{"compound": "orthorhombic inverse perovskite Ca₃GeO", "space_group": "Pnma", "system": "F incorporated on the O sublattice (F_O)", "method": "a hydrogen-like model (on r²SCAN's band mass)", "remark": "a hydrogen-like estimate", "F donor level below the conduction band minimum [eV]": 0.00, "depth of the deepest fluorine defect level [eV]": 0.00}